Calculated properties

Within r2SCAN+U, monoclinic Bi12NiO20 (C2, no. 5) is found to have a net magnetic moment of 0.1 μB/atom.
Within DFT (r2SCAN), VRu3Ir (P21/m) is found to have a net magnetic moment of 0.1 μB/atom.
Within DFT (r2SCAN), rhombohedral Co6Pt12Cu (R-3, no. 148) is found to have a net magnetic moment of 0.9 μB/atom.
Within DFT (r2SCAN), tetragonal Mn2CoInC (P4/mmm, no. 123) is found to have a net magnetic moment of 1.5 μB/atom.
orthorhombic Ti3Co (Cmcm, no. 63) was studied in DFT (r2SCAN), where its net magnetic moment equals 0.0 μB/atom.
Within DFT (r2SCAN), orthorhombic BaNi2Sn (Pmmn, no. 59) is found to have a net magnetic moment of 0.0 μB/atom.
hexagonal K3RaI4 (P63/mmc, no. 194) was studied in r2SCAN+rVV10, where its net magnetic moment equals 0.1 μB/atom.
Within DFT (r2SCAN), La2Y9Sc (P4/mmm) is found to have a net magnetic moment of 0.0 μB/atom.
Within r2SCAN+U, monoclinic Cu4PtO5 (P2/m, no. 10) is found to have a net magnetic moment of 0.0 μB/atom.
monoclinic Ca2Co2As2N (C2/m, no. 12) was studied in DFT (r2SCAN), where its net magnetic moment equals 0.0 μB/atom.
Within r2SCAN+U, rhombohedral Fe3Ti(PO4)6 (R3, no. 146) is found to have a net magnetic moment of 0.6 μB/atom.
CaCoNi2Ga4 (R-3m) was studied in DFT (r2SCAN), where its net magnetic moment equals 0.1 μB/atom.